DFT results

Crystal; Symmetry; Case; Functional; Remark; Binding energy of the solute–vacancy pair (positive values mean binding) [eV]
NbN (niobium nitride); P-6m2; Ta diffusing by the vacancy mechanism, on the Nb sublattice, in a pair with one Nb vacancy; optB86b-vdW on r²SCAN geometries; not checked against measurements; 0.01
HfC; Fm-3m; Pt migration by the vacancy mechanism, on Hf's site, paired with a vacancy of Hf; optB86b-vdW on r²SCAN geometries; not checked against measurements; 2.15
RuSi (ruthenium silicide); Pm-3m; Ca diffusing by the vacancy mechanism, on the Si sublattice, in a pair with one Si vacancy; RPBE on r²SCAN geometries; "not checked against measurements; may not be converged with the cell's size"; -0.13
NiSi2 (nickel silicide); Fm-3m; Hf diffusing by the vacancy mechanism, on the Ni sublattice, in a pair with one Ni vacancy; RPBE on r²SCAN geometries; "not checked against measurements; the host rearranges differently round the pair and the lone vacancy; in the lowest pair an atom of Si has filled the Ni vacancy and left its own site empty"; 1.44
intermetallic RuAl; Pm-3m; Ir diffusing by the vacancy mechanism, on the Al sublattice, in a pair with one Al vacancy; RPBE on r²SCAN geometries; "not checked against measurements; the vacancy wasn't relaxed in its final electronic state; in the lowest pair an atom of Ru has filled the Al vacancy and left its own site empty"; 0.90
TaN (tantalum nitride); P-62m; Li diffusing by the vacancy mechanism, on the Ta sublattice, in a pair with one Ta vacancy; PBEsol on r²SCAN geometries; "not checked against measurements; may not be converged with the cell's size; a structure wasn't relaxed in its final electronic state"; -0.52